- manganese selenogallate (I-42m): DFT (PBE) unit cell dimension a 5.532 Å, length of lattice vector c 11.67 Å, ρ 4.745 g/cm³, mean distance to the closest neighbouring atom 2.477 Å, shortest Ga–neighbor distance in the first coordination shell 2.470 Å, maximum distance from Ga to its first-shell neighbors 2.470 Å
- gadolinium oxyselenide (I4/mmm), on the lattice of Gd2O2Te: WC highest spin moment of any atom 6.884 μB
- AlScLa2O6 (P4/mmm), at 5 GPa: WC calculated bandgap energy 2.85 eV
- Cr2TiGe6 (C222), -3% biaxial strain in the (001) plane: DFT (PBE) net magnetic moment μ 0.22 μB per atom
- zinc-blende aluminium arsenide, +3% uniaxial strain along [001]: PBE+D3(BJ) lowest zone-centre optic mode frequency (negative when imaginary) 352.9 cm^-1, mean clamped-ion dielectric constant 9.427; vs measured: unstrained AlAs (F-43m): electronic permittivity 8.16 (300 K)
- AlGa2P3 (P3m1), +1% uniaxial strain along [0001]: DFT-LDA strain energy per atom 0.950 meV atom⁻¹, uniaxial stress (tension positive) 1.574 GPa
- Ti2CaPbO6 (I-42m): PBE+U (remark: doubtful) effective mass of electrons 1.01 m_e
- InScSiGeO7 (P1), -2.4% biaxial strain in the (001) plane: r2SCAN+D3(BJ)-ATM calculated minimum vertical band gap 4.098 eV
- ScMgRbN2 (P-4m2): DFT-LDA lowest zone-centre optic mode frequency (negative when imaginary) 51.31 cm^-1, mean clamped-ion dielectric constant 4.790, polarization-averaged long-wavelength refractive index 2.189, birefringence (ne − no) -0.332
- Sr2FeVO6 (I4/m): PBE+U unit cell dimension a 5.530 Å, length of lattice vector c 7.861 Å
- Ag3Na3K2Se4 (Cm), -2% biaxial strain in the (001) plane: DFT (PBE) mean atomic volume 28.2 Å³ per atom
- nickel dibromide, 2D form: SCAN IP 6.53 eV